Simulation summary

La<sub>2</sub>CuVO<sub>6</sub> (P4/mmm) was studied in PET-OMat-S (machine-learned potential), where its volume equals 12.1 Å³ per atom.
Within PET-OMAD-S (machine-learned potential), K<sub>2</sub>Ge<sub>2</sub>Cl<sub>3</sub>Br<sub>3</sub> (P-4m2) is found to have a formation energy of -1.22 eV per atom.